Simulation summary

formula	symmetry	system	theory	remark	bulk modulus [GPa]	expt.
Sr2LaRuO6	R-3	-	MACE-MPA-0 (machine-learned potential)	not the ground state	115	-
MnFe2	Cmcm	-	PET-OMat-S (machine-learned potential)	-	208	-
potassium metatitanate (K2TiO3)	#44	-	PBEsol	-	61	-
BaRaCaWO6	F-43m	-	PET-MAD-S 1.6 (machine-learned potential)	-	106	-
HgRh2NiC (mercury rhodium nickel carbide)	#123	-	PBEsol	-	235	-
intermetallic Mg3TaIr4	#123	-	PBEsol	-	191	-
RbKNa2Se2 (rubidium potassium sodium selenide)	#99	-	PBEsol	-	21	-
2H-carborundum	#186	wurtzite starting geometry	PBEsol	-	222	SiC (phase not stated): bulk modulus 224 GPa
CdSbSe3	#148	-	rVV10	-	29	-
Ni9In2Sb (nickel indium antimonide)	#164	-	PET-OMat-S (machine-learned potential)	-	162	-
TlPO4	Cmcm	-	PET-OMAD-S (machine-learned potential)	-	69	-
intermetallic Ba2Pt3Ga	#25	-	PET-OMat-S (machine-learned potential)	-	59	-
NaH3N3C3O3Cl	#160	-	PBEsol	-	14	-
BaSr8As6	R-3	-	PBEsol	-	34	-
NaSrRhF6	P312	-	HISS	-	59	-
PdSi2 (palladium silicide)	#58	-	MACE-MPA-0 (machine-learned potential)	-	145	-
YHfSb (yttrium hafnium antimonide)	#129	-	PET-MAD-S 1.6 (machine-learned potential)	-	77	-
B2GaAl2N5	#119	-	PET-OMAD-S+D3(BJ) (machine-learned potential)	-	253	-
ScTiO (scandium titanium oxide)	#129	-	rVV10	-	147	-
Au3GeBi2	I4/mmm	-	PBEsol	-	87	-
w-boron monoarsenide	-	-	r2SCAN	-	142	BAs (cubic, F-43m): bulk modulus 142 GPa (single crystal)
CsRb3Ca4As2Sb2	#107	-	PBEsol	-	20	-
La2PSb	#123	-	PET-OMat-S (machine-learned potential)	-	61	-
intermetallic Ni4GaAlSn2	#47	-	r2SCAN	-	148	-
NBrCl	#2	-	rVV10	-	9	-
LiMgSb (lithium magnesium antimonide)	#186	-	PBEsol	-	34	-
HfZr3Ta2Nb2Ge4	#5	-	SevenNet-l3i5 (machine-learned potential)	-	147	-
vacancy-ordered double perovskite cesium hexabromozirconate	-	-	PBEsol	-	11	-
BaPdAlSi2 (barium palladium aluminum silicide)	#107	-	HSE06	-	76	-
intermetallic NbMo3V8	#115	-	PET-OMat-S (machine-learned potential)	-	198	-
Cu2Ga2Se2TeS	#5	-	PBE0+SOC	-	64	-
ScGaAlN3 (scandium gallium aluminum nitride)	#44	-	PET-OMat-S (machine-learned potential)	-	212	-